First-principles data

monoclinic HfO2 in P21/c, interstitial O next to interstitial O, charge +1, at a 3-fold site of O, C1 symmetry, local vibrational mode: the 2nd highest of 2 | HSE06 at r2SCAN's lattice (remark: its lab check passed, but had no case like this) | harmonic vibrational frequency: 1000 1/cm